amorphous In-Ga-Zn-O (In:Ga:Zn = 3:2:1), O atom (bonded to 1 In and 2 Ga at 1.83 to 2.12 Å), defect-free quenched configuration #6; LAK on r2SCAN geometries (remark: such values missed their lab check; a learned potential made the glass); ¹⁷O QCC (C_Q): 4.68 MHz
amorphous In-Ga-Zn-O (In:Ga:Zn = 1:4:1), O atom (bonded to 1 In, 1 Ga and 2 Zn; 3.60 Å from the defect) at an O vacancy with one H 3.1 Å away (charge -1; as H on metal; the missing O was bonded to 3 Ga; the metals nearest to the vacant site are Ga at 1.6 Å, Ga at 2.3 Å, Ga at 2.6 Å, Ga at 3.0 Å and Zn at 3.2 Å); LAK on r2SCAN geometries (remark: such values missed their lab check; a learned potential made the glass; it may ionize in a larger cell; metals trap two of the electrons, and in HSE06 such forms are almost never as stable as charge +1; includes a lasting rearrangement of the glass); ¹⁷O QCC (C_Q): 2.61 MHz